At the an independent-particle absorption spectrum (r2SCAN+U, shifted to HSE06's gap) level, Co3As2O6 (space group I-43m, no. 217) (gap: HSE06, wavelength: 589, thickness: 500) shows an Abbe number of 24.1. At the r2SCAN meta-GGA level, Co3Mn2Sb (space group P-3m1, no. 164) shows a magnetic moment of 1.7 Bohr magnetons per atom. According to HSE06 hybrid DFT, K2S (space group P63/mmc, no. 194) has a calculated smallest valence-to-conduction band separation at the same k-point of 3.24 eV. According to r2SCAN meta-GGA, Mg2VO3 (space group C2/m) has an average volume per atom of 10 Å³/atom. According to PBE0, BaSiF6 (space group R-3m, no. 166) has a magnetic moment of 0.0 Bohr magnetons per atom. According to r2SCAN meta-GGA, In4PdLa (space group Cmcm, no. 63) has a bulk elastic modulus of 71 GPa. At the r2SCAN meta-GGA level, Co3V (space group P63/mmc, no. 194) shows a magnetic moment of 0.5 Bohr magnetons per atom. At the r2SCAN meta-GGA level, NiF3 (space group P312) shows a calculated E_gap of 0.9 eV. At the r2SCAN meta-GGA level, InIrSr (space group Pnma, no. 62) (no spin) shows a bulk elastic modulus of 79 GPa. At the DFT (PBE) level, Re2H (space group P-3m1, no. 164) shows a bulk elastic modulus of 352 GPa. As measured, Hf3N4 (cubic (c-Hf3N4), I-43d) has a density of 13.06 g/cm³. According to DFT (PBE), Hf3N4 (space group R-3, no. 148) (no spin) has a density of 7.92 g/cm³ and an atomization energy per atom of 7.10 eV per atom. According to DFT (HSE06), Mg4Mn2GeO8 (space group I4/mmm) (start: HSE06) has a HSE06 starting-point band gap for G0W0 of 3.10 eV. According to DFT (PBE), Mo3TiZr2 (space group R-3m, no. 166) has a density of 7.80 g/cm³, a signed distance to the hull of all other phases (positive above) of -41 meV/atom, an atomization energy per atom of 6.24 eV per atom and a N(EF) of 0.79 per eV per atom. At the r2SCAN+rVV10 level, ReLi2Cl6 (space group C2/m, no. 12) shows an average volume per atom of 22 Å³/atom. At the DFT (PBE) level, brownmillerite AlMnCa2O5 shows an E_form of -2.6 eV per atom. According to r2SCAN meta-GGA, SnIn4Zr2Mg (space group I4/mmm, no. 139) has a bulk elastic modulus of 79 GPa. At the HSE06 hybrid DFT level, Ti2Y2O4Se3 (space group I4/mmm, no. 139) shows an E_form of -2.7 eV per atom. According to r2SCAN meta-GGA, OsSr2O5 (space group C2/c, no. 15) has a density of 6.41 g/cm³ and an atomization energy per atom of 5.46 eV per atom. At the r2SCAN+rVV10 level, TaRuK2O6 (space group Fm-3m, no. 225) shows an E_form of -2.2 eV per atom. According to r2SCAN meta-GGA, LuLaO3 (space group Pnma, no. 62) (no spin) has a bulk elastic modulus of 155 GPa. At the r2SCAN meta-GGA level, Li3Sc3Ni2Pb3 (space group P3m1) shows an E_form of -0.4 eV per atom. At the r2SCAN meta-GGA level, Heusler InPt2Sc shows a shear modulus of 28 GPa and a modulus of elasticity of 78 GPa. At the r2SCAN meta-GGA level, WPbBa2O6 (space group P21/c, no. 14) shows an E_form of -2.5 eV per atom. At the r2SCAN meta-GGA level, Gd2LuAu2 (space group P4/mbm) shows an average volume per atom of 25 Å³/atom.